When an O atom (bonded to 1 In, 2 Ga and 1 Zn; 3.63 Å from the defect) at interstitial H (charge +1; as a hydroxyl; nearest metals Ga at 2.3 Å, Zn at 2.6 Å, Zn at 2.7 Å, Ga at 2.9 Å and In at 3.1 Å) in amorphous InGaZnO4 of low density (5.53 g/cm³) is calculated with DFT-r2SCAN (remark: such values missed their lab check; a learned potential made the glass), the quadrupole coupling C_Q of ¹⁷O is -2.92 MHz and the field-gradient asymmetry η is 0.83.